{"compound": "Co₄PtCu", "space_group": "#174", "method": "WC", "density of states within about 0.2 eV of the Fermi energy [states/eV per atom]": 0.894, "spin polarization near EF [%]": -66.58, "maximum local spin moment [μB]": 1.737}
{"compound": "Sr₂RuS₄", "space_group": "#139", "method": "SCAN", "density of states within about 0.2 eV of the Fermi energy [states/eV per atom]": 0.645}
{"compound": "Ni2CuAl4", "space_group": "R-3m", "method": "DFT-HSE06", "density of states within about 0.2 eV of the Fermi energy [states/eV per atom]": 0.374}
{"compound": "S", "space_group": "#139", "method": "r²SCAN+D3(BJ)", "density of states within about 0.2 eV of the Fermi energy [states/eV per atom]": 0.314, "Fermi-surface average of vF [10⁵ m/s]": 9.167}
{"compound": "Pt", "space_group": "#166", "method": "DFT-HSE06", "density of states within about 0.2 eV of the Fermi energy [states/eV per atom]": 1.214, "Fermi-surface average of vF [10⁵ m/s]": 5.288}
{"compound": "LaPd₆Pb", "space_group": "#123", "method": "SCAN", "density of states within about 0.2 eV of the Fermi energy [states/eV per atom]": 0.250}
{"compound": "Co₃Al₂", "space_group": "#123", "method": "optPBE-vdW", "remark": "doubtful", "density of states within about 0.2 eV of the Fermi energy [states/eV per atom]": 0.686, "spin polarization near EF [%]": -27.32}
{"compound": "Y₂BiC₂", "space_group": "#139", "system": "lattice fixed to that of Y₂BiO₂", "method": "DFT-r2SCAN", "density of states within about 0.2 eV of the Fermi energy [states/eV per atom]": 0.727}